amorphous phase of InGaZnO$_{4}$ (3 K/ps quench), In atom (with a share of the trapped electrons; neighbours O at 2.13, 2.15, 2.19 and 2.33 Å; nearest metal Ga at 2.73 Å; 4.96 Å from the defect) at an O vacancy holding one H (charge -1; as H on metal; the missing O was bonded to 3 Ga; nearest metals Ga at 1.9 Å, Ga at 2.4 Å, Ga at 2.5 Å, Ga at 2.7 Å and Zn at 3.4 Å) | r2SCAN (remark: such values missed their lab check, which had only other elements; a learned potential made the glass; it may ionize in a larger cell; metals trap two of the electrons, and in HSE06 such forms are almost never as stable as charge +1; the sign means little, as η is near 1) | ¹¹⁵In C_Q: -143 MHz | η (EFG): 0.93